First-principles data

compound, functional, remark, result
"amorphous La2O3-ZrO2-Ta2O5 (36.8 mol% La2O3 and 10.3 mol% Ta2O5, balance ZrO2)", r2SCAN+rVV10, a learned potential made the glass, dens. 6.365 g/cm^3; Young's modulus 101 GPa; mean number of nearest neighbours around a cation 6.69; bond length (mean) 2.314 Å; formation energy relative to the pure elements -3.65 eV per atom
amorphous Si64Al36 oxynitride with 35% N, DFT-r2SCAN, a learned potential made the glass, εs 7.32
"amorphous Al2O3-MgO-SiO2 (33.3 mol% Al2O3 and 18.7 mol% SiO2, balance MgO)", a learned potential, -, dens. 2.802 g/cm^3; number density 83.31 atoms/nm³; mean cation co-ordination number 4.428
amorphous Si0.8Mg0.2OxNy (N/(N+O) = 0.17), r2SCAN+rVV10, a learned potential made the glass, dens. 2.576 g/cm^3; Young's modulus 95.6 GPa; mean number of nearest neighbours around a cation 4.10; bond length (mean) 1.739 Å; formation energy relative to the pure elements -2.58 eV per atom
amorphous Si0.35Mg0.29Ta0.24Al0.12OxNy (N/(N+O) = 0.4), a learned potential, -, dens. 4.554 g/cm^3; number density 78.92 atoms/nm³; mean cation co-ordination number 4.563
amorphous Ge44Se6Te50, r2SCAN with HSE06's shift, a learned potential made the glass, refractive index at 1550 nm 4.656
"amorphous TiO2-Ta2O5-ZrO2 (27.6 mol% ZrO2 and 14.9 mol% Ta2O5, balance TiO2)", r2SCAN+rVV10, a learned potential made the glass, dens. 5.555 g/cm^3; Young's modulus 121 GPa; mean number of nearest neighbours around a cation 6.01; bond length (mean) 2.014 Å; formation energy relative to the pure elements -3.30 eV per atom
amorphous Zn42Ga29Ge29 oxide, r2SCAN+rVV10, a learned potential made the glass, dens. 5.109 g/cm^3; Young's modulus 86.9 GPa; mean number of nearest neighbours around a cation 4.50; bond length (mean) 1.910 Å; formation energy relative to the pure elements -1.76 eV per atom
"amorphous SnO2-In2O3-ZnO-SiO2 (11.6 mol% ZnO, 9.5 mol% SiO2 and 5.8 mol% In2O3, balance SnO2)", r2SCAN with HSE06's shift, a learned potential made the glass, refractive index at 633 nm 2.033
"amorphous Si–C (50 at.% Si and 50 at.% C, 2.539 g/cc)", r2SCAN with HSE06's shift, a learned potential made the glass; this method failed a lab check: refractive index, refractive index at 633 nm 2.868
"amorphous Bi2O3-TeO2 (43.9 mol% Bi2O3, balance TeO2)", r2SCAN with HSE06's shift, a learned potential made the glass, computed Tauc band gap 3.40 eV; refractive index at 633 nm 2.319
amorphous H0.4Si0.23C0.22N0.15 (2.489 g/cc), r2SCAN+rVV10, a learned potential made the glass, Young's modulus 173 GPa; CN_avg 3.75; bond length (mean) 1.778 Å; formation energy relative to the pure elements -0.243 eV per atom; pressure (−Tr(σ)/3) 11 GPa
"amorphous La2O3-Al2O3-SiO2 (34.7 mol% SiO2 and 24 mol% Al2O3, balance La2O3)", DFT-r2SCAN, a learned potential made the glass, energy of formation (E_form) -3.414 eV per atom
"amorphous SiO2-Al2O3-TiO2-ZrO2 (12.1 mol% TiO2, 9.9 mol% Al2O3 and 6.6 mol% ZrO2, balance SiO2)", r2SCAN+rVV10, a learned potential made the glass, dens. 2.644 g/cm^3; Young's modulus 67.4 GPa; mean number of nearest neighbours around a cation 4.19; bond length (mean) 1.710 Å; formation energy relative to the pure elements -3.06 eV per atom
amorphous B15C8Co15Fe62, DFT-r2SCAN, a learned potential made the glass, dens. 7.462 g/cm^3; CN_avg 11.8; bond length (mean) 2.440 Å; formation energy relative to the pure elements 0.0898 eV per atom
amorphous Si15Te85, a learned potential, -, dens. 5.134 g/cm^3; number density 27.44 atoms/nm³; ⟨CN⟩ 2.518
amorphous P2O5/B2O3-doped SiO2 (11.6 mol% P2O5 and 4 mol% B2O3), DFT-r2SCAN, a learned potential made the glass, εs 4.04
amorphous Si0.76B0.24O1.88, DFT-r2SCAN, a learned potential made the glass, εs 3.74
amorphous C0.65B0.25H0.1 (2.823 g/cc), r2SCAN with HSE06's shift, a learned potential made the glass; this method failed a lab check: refractive index, refractive index at 633 nm 3.241
amorphous Hf0.76Si0.17Al0.07OxNy (N/(N+O) = 0.5), DFT-r2SCAN, a learned potential made the glass, εs 20.1
amorphous Si0.8B0.2OxNy (N/(N+O) = 0.5), r2SCAN+rVV10, a learned potential made the glass, dens. 2.551 g/cm^3; Young's modulus 140 GPa; mean number of nearest neighbours around a cation 3.76; bond length (mean) 1.651 Å; formation energy relative to the pure elements -1.83 eV per atom
amorphous Ge14In20S16Se50, DFT-r2SCAN, a learned potential made the glass, εs 12.6
amorphous As5Se63Te32, r2SCAN+rVV10, a learned potential made the glass, dens. 4.886 g/cm^3; Young's modulus 14.7 GPa; CN_avg 2.17; bond length (mean) 2.536 Å; formation energy relative to the pure elements 0.0905 eV per atom
amorphous Si80B15Ca5 oxide, DFT-r2SCAN, a learned potential made the glass, εs 4.40